Calculated properties

Within DFT (r2SCAN), GaSiCN (space group Pmm2) is found to have a ρ_calc of 4.80 g/cm3 and a cohesive energy Ec of 5.41 eV atom⁻¹.
Within r²SCAN+rVV10, CaCo4Sn2Sb10 (space group P1, No. 1) is found to have a ρ_calc of 7.69 g/cm3, a decomposition energy ΔEd (compound minus competing phases) of -1 meV/atom and a cohesive energy Ec of 3.59 eV atom⁻¹.
Within r²SCAN+rVV10, Pb3Rh2Se3 (space group R-3, No. 148) is found to have a ρ_calc of 9.10 g/cm3, a decomposition energy ΔEd (compound minus competing phases) of 96 meV/atom, a cohesive energy Ec of 4.04 eV atom⁻¹ and a density of states at the Fermi level of 0.11 per eV per atom.
Bi3Se4 (space group R-3m, No. 166) was studied in r²SCAN+D4, where its ρ_calc equals 7.62 g/cm3, its decomposition energy ΔEd (compound minus competing phases) equals 78 meV/atom and its density of states at the Fermi level equals 0.38 per eV per atom.
ordered AgIn0.5Ga0.5Te2 (space group I-4, No. 82) was studied in r²SCAN+rVV10, where its ρ_calc equals 5.95 g/cm3, its decomposition energy ΔEd (compound minus competing phases) equals 2 meV/atom and its cohesive energy Ec equals 3.07 eV atom⁻¹.
Ba5Au(PO4)3 (space group P6_3/m, No. 176) was studied in DFT (r2SCAN), where its ρ_calc equals 5.43 g/cm3, its decomposition energy ΔEd (compound minus competing phases) equals 24 meV/atom and its cohesive energy Ec equals 5.70 eV atom⁻¹.
Within r²SCAN+U, Mg6VO7 (space group R-3, No. 148) is found to have a ρ_calc of 3.88 g/cm3 and a decomposition energy ΔEd (compound minus competing phases) of 9 meV/atom.
Within DFT (r2SCAN), Li3Rh (space group Pnma) is found to have a ρ_calc of 3.61 g/cm3, a decomposition energy ΔEd (compound minus competing phases) of 34 meV/atom, a cohesive energy Ec of 2.63 eV atom⁻¹ and a density of states at the Fermi level of 0.42 per eV per atom.
2H-AuAlO2 was studied in r²SCAN+rVV10, where its ρ_calc equals 9.63 g/cm3, its decomposition energy ΔEd (compound minus competing phases) equals 19 meV/atom and its cohesive energy Ec equals 5.44 eV atom⁻¹.
Lu3C2 (space group P-3m1, No. 164) was studied in r²SCAN+D4, where its ρ_calc equals 9.97 g/cm3, its decomposition energy ΔEd (compound minus competing phases) equals -1 meV/atom and its density of states at the Fermi level equals 0.20 per eV per atom.
CaFe2O4-type BaDy2O4 was studied in DFT (r2SCAN), where its ρ_calc equals 8.03 g/cm3 and its decomposition energy ΔEd (compound minus competing phases) equals -26 meV/atom.
Within DFT (r2SCAN), ScGaO3 (space group C2/m, No. 12) is found to have a ρ_calc of 4.59 g/cm3, a decomposition energy ΔEd (compound minus competing phases) of 0 meV/atom and a cohesive energy Ec of 6.05 eV atom⁻¹.
Within DFT (r2SCAN), CoNi2 (space group Immm, No. 71) is found to have a ρ_calc of 9.24 g/cm3, a decomposition energy ΔEd (compound minus competing phases) of 6 meV/atom, a cohesive energy Ec of 4.69 eV atom⁻¹ and a density of states at the Fermi level of 0.75 per eV per atom.
MgHgSi2As4 (space group I-4) was studied in DFT (r2SCAN), where its ρ_calc equals 5.09 g/cm3, its decomposition energy ΔEd (compound minus competing phases) equals 17 meV/atom and its cohesive energy Ec equals 3.11 eV atom⁻¹.
Rb2Li2Mg3H2F8 (space group I4/mmm, No. 139) was studied in r²SCAN+rVV10, where its ρ_calc equals 3.45 g/cm3 and its cohesive energy Ec equals 4.19 eV atom⁻¹.
AgMgF5 (space group Imma) was studied in DFT (r2SCAN), where its ρ_calc equals 3.42 g/cm3, its decomposition energy ΔEd (compound minus competing phases) equals 50 meV/atom and its cohesive energy Ec equals 3.54 eV atom⁻¹.
Within DFT (r2SCAN), SrPb2Sn2 (space group Cmcm, No. 63) is found to have a ρ_calc of 8.02 g/cm3, a decomposition energy ΔEd (compound minus competing phases) of 26 meV/atom, a cohesive energy Ec of 3.13 eV atom⁻¹ and a density of states at the Fermi level of 0.48 per eV per atom.
Within DFT (r2SCAN), ordered Hf0.5Zr1.5TlC (space group P3m1, No. 156) is found to have a ρ_calc of 10.01 g/cm3, a decomposition energy ΔEd (compound minus competing phases) of 0 meV/atom, a cohesive energy Ec of 6.10 eV atom⁻¹ and a density of states at the Fermi level of 0.25 per eV per atom.
Within r²SCAN+rVV10, Ag2ZnGeTe4 (space group Pc, No. 7) is found to have a ρ_calc of 5.99 g/cm3, a decomposition energy ΔEd (compound minus competing phases) of 2 meV/atom and a cohesive energy Ec of 2.94 eV atom⁻¹.
Within DFT (r2SCAN), Tl3Ir5Te10 (space group C2/m) is found to have a ρ_calc of 8.94 g/cm3, a decomposition energy ΔEd (compound minus competing phases) of 58 meV/atom, a cohesive energy Ec of 3.87 eV atom⁻¹ and a density of states at the Fermi level of 0.26 per eV per atom.
Within r²SCAN+rVV10, Li4YZnP3 (space group R3m, No. 160) is found to have a ρ_calc of 3.22 g/cm3, a decomposition energy ΔEd (compound minus competing phases) of 28 meV/atom and a cohesive energy Ec of 3.53 eV atom⁻¹.
Ti2AlC (space group R-3m, No. 166) was studied in DFT (r2SCAN), where its ρ_calc equals 4.02 g/cm3, its decomposition energy ΔEd (compound minus competing phases) equals 47 meV/atom, its cohesive energy Ec equals 5.89 eV atom⁻¹ and its density of states at the Fermi level equals 0.31 per eV per atom. Experimentally, Ti2AlC (211 MAX phase, P63/mmc) has a density of 4.1 g/cm³.
InGa5N6 (space group Pmc2_1, No. 26) was studied in DFT (r2SCAN), where its ρ_calc equals 6.32 g/cm3, its decomposition energy ΔEd (compound minus competing phases) equals 18 meV/atom and its cohesive energy Ec equals 4.32 eV atom⁻¹.
PtSnS3 (space group Pnma) was studied in r²SCAN+rVV10, where its ρ_calc equals 6.58 g/cm3, its cohesive energy Ec equals 4.20 eV atom⁻¹ and its density of states at the Fermi level equals 0.065 per eV per atom.